Calculated properties

SnHg3S4 (I-42m), In substituting for Sn, 1 in 4 by vdW-DF2 (remark: doubtful: it includes the strain energy of another functional's geometry) → energy of substitution -0.40 eV
Y2S2Se (#71), As atom occupying a S lattice site, 1 in 14 by GGA-PBEsol → energy of substitution 3.31 eV
Sn2AsTe (#164), Cl atom occupying a Te lattice site (site 2 of 2), 1 in 9 by PET-OMAD-S (machine-learned potential) → energy of substitution -0.71 eV
TaNb5AsP5 (#1), Se atom occupying an As lattice site, 1 in 4 by r²SCAN → energy of substitution -0.22 eV
YPt5Pd2 (#55), Au atom occupying a Pd lattice site, 1 in 8 by optB88-vdW (remark: doubtful: it includes the strain energy of another functional's geometry) → energy of substitution 0.15 eV
L12 MnPt3 (#221), Li atom occupying a Mn lattice site, 1 in 8 by GGA-PBEsol → energy of substitution -0.34 eV
SrIn2P2 (#166), Cd atom occupying an In lattice site, 1 in 14 by PET-MAD-S 1.6+D3(BJ) (machine-learned potential) → energy of substitution 0.33 eV
CdHg2ZnTe4 (#111), In atom occupying a Zn lattice site, 1 in 4 by r2SCAN+D4 (remark: doubtful) → energy of substitution 0.53 eV
Co3Pt2Ni3 (#115), Fe atom occupying a Co lattice site (next to 2 Co, 6 Ni and 4 Pt), 1 in 12 by SevenNet-l3i5 (machine-learned potential) → energy of substitution 0.02 eV
Rh2Pd (#139), Cu atom occupying a Rh lattice site, 1 in 18 by OFR2 (remark: doubtful: it includes the strain energy of another functional's geometry) → energy of substitution 0.11 eV
K2NbSnO6 (#225), Ga atom occupying a Sn lattice site, 1 in 4 by PET-OMat-S (machine-learned potential) → energy of substitution 1.62 eV
Ga7AlP3As5 (Cm), S substituting for As (site 4 of 5), 1 in 10 by MACE-MPA-0 (machine-learned potential) → energy of substitution -0.28 eV
Sc5GaN6 (#47), C atom occupying a N lattice site (site 2 of 4), 1 in 24 by r²SCAN → energy of substitution 3.75 eV
TaSn2PtSe8 (#156), P atom occupying a Se lattice site (site 5 of 8), 1 in 32 by r2SCAN+rVV10 → energy of substitution 0.87 eV
NiCu5Al2 (Fddd), Zn substituting for Al, 1 in 8 by GGA-PBEsol → energy of substitution 0.68 eV
LN-type zinc metastannate, Re atom occupying a Zn lattice site, 1 in 8 by MACE-MPA-0+D3(BJ) (machine-learned potential) → energy of substitution 3.23 eV
hafnium lead carbide MAX phase, P atom occupying a C lattice site, 1 in 8 by SevenNet-l3i5 (machine-learned potential) → energy of substitution -0.23 eV
fluorite-type PtSn2, Ru atom occupying a Pt lattice site, 1 in 8 by HSE (remark: doubtful) → energy of substitution 0.66 eV
FeIn2Se4 (I-42m), Ag substituting for Fe, 1 in 5 by r2SCAN+rVV10 (remark: doubtful: it includes the strain energy of another functional's geometry) → energy of substitution 0.46 eV
BaHBr2 (#10), Sr atom occupying a Ba lattice site (10-fold site), 1 in 8 by r²SCAN → energy of substitution 0.47 eV
ordered GaP0.25As0.75 (#6), Te atom occupying an As lattice site (site 5 of 6), 1 in 12 by GGA-PBEsol (remark: doubtful) → energy of substitution 1.02 eV
YSnF7 (P21), La substituting for Y, 1 in 4 by PET-OMat-S (machine-learned potential) → energy of substitution -0.03 eV
chalcopyrite-type zinc tin antimonide, P atom occupying a Sn lattice site, 1 in 8 by SG4 (remark: doubtful: it includes the strain energy of another functional's geometry) → energy of substitution 1.02 eV
Y2Au3Al4Sn (#21), Ga atom occupying an Al lattice site (site 1 of 3), 1 in 12 by BEEF-vdW (remark: doubtful: it includes the strain energy of another functional's geometry) → energy of substitution 0.36 eV
Cu11Al (P-62m), Pd substituting for Cu (site 4 of 4), 1 in 33 by HSE → energy of substitution -0.55 eV
ilmenite cadmium metastannate, Er atom occupying a Sn lattice site, 1 in 8 by PET-OMat-S (machine-learned potential) → energy of substitution -3.35 eV
Hf2Pt2S3Se5 (#156), Sc atom occupying a Hf lattice site (site 2 of 2), 1 in 8 by vdW-DF-C09 (remark: doubtful: it includes the strain energy of another functional's geometry) → energy of substitution -0.44 eV
Ba11Sr3 (#12), La atom occupying a Sr lattice site (12-fold site), 1 in 6 by PET-OMat-S (machine-learned potential) → energy of substitution 0.63 eV
ilmenite nickel titanate (#148), W atom occupying a Ti lattice site, 1 in 8 by AM05 (remark: not the ground state; doubtful: it includes the strain energy of another functional's geometry) → energy of substitution 3.25 eV
InGa7Te3Se5 (#156), Cd atom occupying a Ga lattice site (site 3 of 7), 1 in 21 by rVV10 → energy of substitution 0.85 eV
niobium monosulfide (#156), Ce atom occupying a Nb lattice site, 1 in 18 by HSE → energy of substitution -0.55 eV
TiIrGe (#190), Pb atom occupying a Ge lattice site, 1 in 12 by GGA-PBEsol → energy of substitution 1.71 eV